Crystal, Symmetry, System, Functional, Remark, Ionization potential [eV]
matlockite-type PbFBr, -, "(100)-oriented surface, 10.4 Å slab", DFT-PBEsol, -, 6.1
Bi2InSbTe6, -, ultrathin sheet, DFT-PBEsol, doubtful, 5.3
Al3NAs2, I-4m2, "(100)-oriented surface, 9.4 Å slab", DFT (LDA), -, 4.9
LaY3O6, P3m1, "(11-20)-oriented surface, 7.4 Å slab", DFT (r2SCAN), -, 4.4